DFT results

Formula  System  Method  Bader charge on the reacting Ru atom in the transition state [e]  Bader charge on the reacting Mo atom in the transition state [e]  Bader charge on the reacting C atom in the transition state [e]
clean (0001) facet of Ru  reaction Mo(cht)(CO)3 → Mo(cht)(CO)2* + CO* (Mo(cht)(CO)3 = tricarbonyl(cycloheptatriene)molybdenum), 1.01 nm² cell  r2SCAN+rVV10  -0.13  1.30  0.72